DFT results

HoRhGe [Pnma] was studied in r2SCAN, where its ε″ (interband, 0.5 eV) equals 37, its ε″ (interband, 0.75 eV) equals 34, its ε″ (interband, 1 eV) equals 30, its ε″ (interband, 1.25 eV) equals 24, its ε″ (interband, 1.5 eV) equals 19 and its ε″ (interband, 2 eV) equals 14.